compound & space group & case & theory & remark & result \\
\hline
Ta2CN & P-6m2 & neutral carbon on the nitrogen site, 32-atom host supercell & DFT (PBEsol) & - & density of states within about 0.4 eV of the Fermi level 0.530 states/eV per atom \\
PrZn3P3 & P6_3/mmc & praseodymium-site strontium, substitution level 1/6 & DFT (PBEsol) & - & density of states within about 0.4 eV of the Fermi level 0.718 states/eV per atom; spin polarisation near the Fermi level 90.12 %; net spin moment of the cell 9.282 μB; largest spin moment on one atom 1.898 μB \\
Ni4In3Bi3 & Pm & nickel-site manganese (site 3 of 4), 25% Mn substitution & DFT (PBEsol) & - & density of states within about 0.4 eV of the Fermi level 0.638 states/eV per atom; spin polarisation near the Fermi level -14.98 %; net spin moment of the cell 3.533 μB; largest spin moment on one atom 3.298 μB \\
1T-vanadium disulfide & P-3m1 & sulfur-site carbon, substitution level 1/18 & HSE06+D3(BJ) & - & density of states within about 0.4 eV of the Fermi level 0.169 states/eV per atom; spin polarisation near the Fermi level 78.09 %; net spin moment of the cell 7.053 μB; largest spin moment on one atom 1.316 μB \\
NbMoSe4 & C2/m & - & r2SCAN meta-GGA & - & density of states within about 0.4 eV of the Fermi level 0.513 states/eV per atom \\
Y2Ni4Ge3Si & P-4m2 & - & r2SCAN meta-GGA & - & density of states within about 0.4 eV of the Fermi level 0.517 states/eV per atom \\
ZrTa5Mo6 & Immm & - & HSE06 hybrid DFT & - & density of states within about 0.4 eV of the Fermi level 0.787 states/eV per atom \\
ZrPt2Se6 & P-3m1 & zirconium-site tantalum, substitution level 1/4 & GFN1-xTB (tight binding) & doubtful: it relaxed to a cell whose proportions differ from the given one's by over 8% & density of states within about 0.4 eV of the Fermi level 0.571 states/eV per atom \\